Simulation summary

fluorinated monoclinic HfO₂(001) with 7.6 × 10¹⁴ bridging F atoms/cm², reacted SiCl4 (split into Cl3Si (on Hf and O) and Cl (on Hf)), at a coverage of 0.95/nm² / r2SCAN on r2SCAN+rVV10 geometries (remark: one of several forms of this termination; the surface is metastable, as it has a lower form; other products may be lower) / E_vac(with adsorbate) − E_vac(without adsorbate) 0.17 eV
amorphous SiO₂ surface at a coverage of 4.1 F atoms per nm², reacted CF2 (inserted into a surface Si-O bond), at a coverage of 0.69/nm² / r2SCAN on r2SCAN+rVV10 geometries (remark: one small patch, and a learned potential made the glass; the surface is metastable, as it has a lower form; other products may be lower) / E_vac(with adsorbate) − E_vac(without adsorbate) 0.13 eV
adsorbate-free (100) surface of Si₀.₅Ge₀.₅ with p(2×2)-ordered tilted dimers, intact adsorbed HfCl4, at a coverage of 0.82/nm² / r2SCAN on r2SCAN+rVV10 geometries (remark: one random arrangement of the alloy) / E_vac(with adsorbate) − E_vac(without adsorbate) 0.28 eV
hydroxylated α-Al2O3(0001), with 5.1 terminal OH and 5.1 bridging OH per nm², reacted HBr (split into Br (on Al) and H (on O)), coverage 0.73 per nm² / r2SCAN on r2SCAN+rVV10 geometries (remark: other products may be lower) / E_vac(with adsorbate) − E_vac(without adsorbate) -0.24 eV